DFT results

Q: What does HSE06 give for extra O atom at an interstitial site near the amorphous Al2O3/amorphous InGa3Zn2O8 interface (z = 2.4 Å into a-Al2O3 (z = 0 at interface 1), bonding neighbors: q = 0, 3 Al + 1 O, and q = -2, 4 Al) (remark: one site in one model; this method missed its lab check; includes rebonding)?
A: The configuration-coordinate difference ΔQ between the 0 and -2 charge states is 18.2 amu^½ Å.

Q: What does DD-r²SCAN give for a defect pair of a Ga substitutional and an Au substitutional in Si (spin-polarized, total moment 1 μB at charge state -1 and 0 μB at charge state -2)?
A: The configuration-coordinate difference ΔQ between the q = -1 and q = -2 equilibrium geometries is 2.21 amu^½ Å and the ΔR_max between charge states -1 and -2 is 0.11 angstrom.

Q: What does DD-r²SCAN give for Al substituting for C in 4H-SiC (at the k site of C, total magnetic moment 1 μ_B for q = +4 and 2 μ_B for q = +3) (remark: it has rearranged away from the named sites; the spin is unsure)?
A: The configuration-coordinate difference ΔQ between the q = +4 and q = +3 equilibrium geometries is 7.03 amu^½ Å and the ΔR_max between charge states +4 and +3 is 1.27 angstrom.

Task: estimate the DD-r²SCAN result for Sn substituting for Hf in zircon-type HfSiO4 (spin-polarized, total moment 0 μB at charge state 0 and 1 μB at charge state -1) (remark: one charge is never the lowest (negative U)).
Answer: configuration-coordinate difference ΔQ between the q = 0 and q = -1 equilibrium geometries 2.08 amu^½ Å and ΔR_max between charge states 0 and -1 0.13 angstrom